Calculated properties

compound, symmetry, system, functional, remark, result
(101̄0) hexagonal Hf₂Si surface, P6̄2m, 6.3 Å thick film, vdW-DF2, -, average DOS within approximately ±0.2 eV of the Fermi level 1.363 states/eV per atom
Y8Ge3SbTe4, R-3m, -, HSE12, -, average DOS within approximately ±0.4 eV of the Fermi level 0.170 states/eV per atom
monoclinic MgAl₂GeN₄, Pm, "neutral Mg on the Ge site (MgGe), 32-atom host supercell, chemical potentials taken from the elemental phases", LDA, doubtful: it includes the strain energy of another functional's geometry, formation enthalpy 2.31 eV
orthorhombic WSeTe, Pmmn, "P atom occupying a Se lattice site (PSe), site fraction 1/8", r²SCAN+rVV10, -, cell parameter a 3.423 Å; b-axis length 13.71 Å; c 5.919 Å; average distance from the dopant site to its 3 nearest neighbors 2.418 Å; change in cell volume per atom -0.918 %
BaIr4In6, -, "(001) film, about 10 Å thick (on the ordered crystal's own axes), with Al for the outermost In", optB88-vdW, -, work function Φ 4.06 eV
(100) tetragonal Cs₂RuO₂Cl₄ surface, I4/mmm, 7.2 Å thick film, r²SCAN, -, valence band maximum below the vacuum level 6.66 eV
rhombohedral Zn₁₃Al₂, R3̄m, "neutral Zn vacancy (VZn) (9-fold site), supercell of 30 atoms", r²SCAN, -, mean radial shift ⟨Δr⟩ of the defect's first neighbours (negative if inward) -0.081 Å; maximum host-atom displacement 1.395 Å
orthorhombic Cs₂LiSb, Cmcm, -, HSE, -, calculated energy band gap 1.48 eV
(010) monoclinic RhAsP surface, P2₁/c, 11.8 Å thick film, r²SCAN, -, valence band maximum below the vacuum level 5.04 eV
(010) orthorhombic UAs₂ surface, Pnma, 7.6 Å thick film, r²SCAN, -, work function Φ 4.26 eV
(010) monoclinic K₄ThO₄ surface, C2/m, 3.7 Å thick film, HSE, -, valence band maximum below the vacuum level 3.22 eV
(101̄0) hexagonal Y₃CuAl₃Ge₂ surface, P6̄2m, 12.0 Å thick film, GGA-PBEsol, -, work function Φ 3.08 eV
(001) orthorhombic FeCoNi₃ surface, Cmcm, 3.5 Å thick film, MACE-MPA-0 (machine-learned potential), -, surface energy γ 2.17 J/m²
monoclinic CaLa₂HfO₆, P2₁/c, "Na atom occupying a Ca lattice site (NaCa), site fraction 1/4", DD-r²SCANH, -, total spin moment per cell 1 μB
(101̄1) rhombohedral CoNi₄ surface, R3̄m, 6.3 Å thick film, GGA-PBEsol, -, surface energy γ 2.76 J/m²
monoclinic Hf₂Ta₃Ge₄, P2₁/c, "Zn atom occupying a Ge lattice site (ZnGe) (next to 1 Ge, 4 Hf and 4 Ta), site fraction 1/16", GGA-PBEsol, -, energy of substitution 0.42 eV
NbPd6Sn, P4/mmm, -, r²SCAN, -, average DOS within approximately ±0.4 eV of the Fermi level 0.517 states/eV per atom
monoclinic Sb₆S₄Te₅, Cm, "two-dimensional structure, N = 2 layers", rVV10, -, electron effective mass 0.13 m_e
monoclinic NbCrMo₄, P2/m, -, r²SCAN, -, average DOS within approximately ±0.4 eV of the Fermi level 0.573 states/eV per atom; G_VRH 109.6 GPa; Hill-averaged Young's modulus 286.8 GPa; νH 0.308; longitudinal acoustic velocity (polycrystalline average) 6.431 km s⁻¹; polycrystalline shear wave velocity 3.387 km s⁻¹
Sr₂Sb₂Te, -, "(101) slab, around 12 Å in thickness, indices relative to the ordered structure's axes, outermost Sb exchanged for Nb", LDA, -, work function Φ 2.20 eV
orthorhombic Si₃CGe₂, C222₁, "neutral Ge vacancy (VGe) (site 2 of 2), supercell of 24 atoms", r²SCAN, -, mean radial shift ⟨Δr⟩ of the defect's first neighbours (negative if inward) -0.221 Å; maximum host-atom displacement 0.468 Å
(100) tetragonal NaBTiO₄ surface, I4̄, 7.4 Å thick film, HISS, doubtful: it includes the strain energy of another functional's geometry, surface energy γ 2.01 J/m²
monoclinic CoAlCl₆, C2, "two-dimensional structure, N = 3 layers", r²SCAN+rVV10, -, calculated smallest direct gap 1.957 eV
Nb4WMo3, P4/mmm, "Mn substituting for Mo (site 1 of 2), 1 in 12", r²SCAN, -, cell parameter a 3.212 Å; c 12.85 Å; average distance from the dopant site to its 8 nearest neighbors 2.750 Å; change in cell volume per atom -0.800 %